First-principles data

According to r²SCAN ΔSCF, an N atom (bonded to 1 Ta at 1.90 Å and 2 Hf at 2.19 Å; 0.1 Å from the defect's centre; 1.9 Å into the amorphous HfO2 from the electrode's outer plane) at an O vacancy (2.0 Å into the amorphous HfO2 from the electrode's outer plane) in a stack of TaN(001)/amorphous HfO2/TaN(001) with an excess of 4.8 O atoms nm⁻² (remark: atoms' shifts narrowly missed their lab check; one small model of the interface; the stack has a lower, rebuilt form; includes a wider rearrangement of the stack; atoms move off their sites) has a N 1s CEBE (zero at EF, scale calibrated to one measured line) of 396.32 eV and a N 1s XPS peak shift on the binding-energy scale, measured from the mean position inside the defect-free electrode of -1.71 eV. According to HSE06 ΔSCF on r²SCAN+rVV10 geometries, an N atom (bonded to 2 C and Zr, and to Si of the surface) of intact adsorbed Zr(NMe2)4 on Si(100)-(2×1), with one F on each dimer atom (coverage 0.85 per nm²) (remark: its lab check passed, but had no case like this; at best metastable, as a reacted form is lower) has a BE(N 1s) relative to E_vac of the surface prior to adsorption (single-line experimental calibration) of 405.11 eV. At the PBEsol ΔSCF on r²SCAN+rVV10 geometries level, an N atom (bonded to 2 C and Hf) of intact adsorbed HfCp(NMe2)3 on fluorinated (001) surface of monoclinic HfO2 with a bridging F coverage of 7.6 nm⁻² (at a coverage of 0.95/nm²) (remark: its lab check passed, but had no case like this; one of several forms of this termination; the surface is metastable, as it has a lower form) shows a BE(N 1s) relative to E_vac of the surface prior to adsorption (single-line experimental calibration) of 403.58 eV. At the r²SCAN ΔSCF on r²SCAN+rVV10 geometries level, an N atom (bonded to 3 F, and to Ti of the surface) of intact adsorbed NF3 on bare, unpassivated (101) surface of the anatase polymorph of TiO2 (at a coverage of 0.86/nm²) (remark: its lab check passed, but had no case like this; at best metastable, as a reacted form is lower; less sure, as electrons probably drifted into a level that the hole pulls down) shows a BE(N 1s) relative to E_vac of the surface prior to adsorption (single-line experimental calibration) of 413.18 eV. According to r²SCAN ΔSCF on r²SCAN+rVV10 geometries, an N atom (bonded to 2 H and N, and to Ga of the surface; donating an H bond to N; one of 2 alike) of intact adsorbed N2H4 on clean (10-10)-oriented GaN surface (at a coverage of 1.01/nm²) (remark: its lab check passed, but had no case like this) has a BE(N 1s) relative to E_vac of the surface prior to adsorption (single-line experimental calibration) of 406.44 eV, a N 1s CLS relative to the substrate component of 4.65 eV, an initial-state N 1s chemical shift referenced to the substrate signal of 3.21 eV and a N 1s final-state shift vs. the substrate line of 1.44 eV. According to PBEsol ΔSCF on r²SCAN geometries, an N atom (bonded to 6 Ti at 2.07 to 2.12 Å; 3.0 Å from the defect's centre; 2.1 Å into the electrode from the electrode's outer plane against the amorphous HfO2) at an N vacancy (4.2 Å into the electrode from the electrode's outer plane against the amorphous HfO2) in a stack of amorphous layers of HfO2 and SiO2 between TiN(001) contacts with 1.7 × 10¹⁴ cm⁻² of additional oxygen (remark: atoms' shifts narrowly missed their lab check; one small model of the interface; the stack has a lower, rebuilt form) has a N 1s CEBE (zero at EF, scale calibrated to one measured line) of 397.55 eV, a N 1s XPS peak shift on the binding-energy scale, measured from the mean position inside the defect-free electrode of 0.15 eV, an initial-state N 1s CLS vs. the mean electrode-interior line without the defect of 0.08 eV and a screening contribution to the N 1s binding-energy shift, referenced to the average inside the electrode of the defect-free stack of 0.07 eV. At the PBEsol ΔSCF on r²SCAN+rVV10 geometries level, an N atom (in C9H17N2O3Ti; bonded to 2 C and Ti; one of 2 alike) of the adsorbed product of the step O-Ti(C5H5)(NMe2)2* + O3 → O-Ti(NMe2)2(C5H5O3)* (earlier: TiCp(NMe2)3 binds at O-H and loses NMe2 as HNMe2) on (101)-oriented α-cristobalite SiO2 with a single-silanol surface concentration of 4.9 × 10¹⁴ cm⁻² (at a coverage of 0.61/nm²) (remark: its lab check passed, but had no case like this; the product may have lower forms) shows a BE(N 1s) relative to E_vac of the surface prior to adsorption (single-line experimental calibration) of 403.88 eV. According to HSE06 ΔSCF on r²SCAN+rVV10 geometries, a surface N atom (bonded to Si, and to S of the adsorbate; 1.1 Å above the adsorbate-free surface's top heavy atom; one of 2 alike) beside reacted SF6 (split into F2S (on N) and 4 × F (on Si)) on bare (0001) β-Si3N4 (at a coverage of 0.67/nm²) (remark: its lab check passed, but had no case like this; the surface is metastable, as it has a lower form; other products may be lower) has a BE(N 1s) relative to E_vac of the surface prior to adsorption (single-line experimental calibration) of 404.00 eV and a N 1s CLS relative to the substrate component of 1.34 eV. According to HSE06 ΔSCF on r²SCAN+rVV10 geometries, an N atom (bonded to 2 C and Si, and to Mg of the surface) of intact adsorbed SiH3(NMe2) on bare MgO(100) (coverage 0.71 per nm²) (remark: its lab check passed, but had no case like this) has a BE(N 1s) relative to E_vac of the surface prior to adsorption (single-line experimental calibration) of 403.04 eV. At the r²SCAN ΔSCF on r²SCAN+rVV10 geometries level, an N atom (in C9H17N2Zr; bonded to 2 C and Zr, and to Zn of the surface; one of 2 alike) of the adsorbed product of the step ZrCp(NMe2)3 → Zr(C5H5)(NMe2)2* + NMe2* on bare (10-10) facet of hexagonal wurtzite ZnO (at a coverage of 0.75/nm²) (remark: its lab check passed, but had no case like this; the product may have lower forms) shows a BE(N 1s) relative to E_vac of the surface prior to adsorption (single-line experimental calibration) of 403.63 eV. At the RPBE ΔSCF on r²SCAN+rVV10 geometries level, an N atom (in C2H6N; bonded to 2 C, and to 2 Ta of the surface) of the adsorbed product of the step Ti(NMe2)4 → Ti(NMe2)3* + NMe2* on clean Ta(110) (at a coverage of 0.81/nm²) (remark: its lab check passed, but had no case like this; the product may have lower forms) shows a binding energy of the N 1s photoemission line (zero at the Fermi level, calibrated using one measured line) of 398.59 eV. At the PBEsol ΔSCF on r²SCAN+rVV10 geometries level, a surface N atom (bonded to 3 Ta, and to Si of the adsorbate; 0.1 Å above the adsorbate-free surface's top heavy atom) beside the adsorbed product of the step N-H* + SiMe3(NMe2) → N-SiMe3* + HNMe2 on θ-TaN(0001), with a full layer of NH in the places of the next N (coverage 1.12 per nm²) (remark: its lab check passed, but had no case like this; an idealized termination; the program warned about the relaxation's electronic state; the slab is probably too thin, so it may be 0.4 eV off; the product may have lower forms) shows a binding energy of the N 1s photoemission line (zero at the Fermi level, calibrated using one measured line) of 396.44 eV and a N 1s CLS relative to the substrate component of -1.79 eV.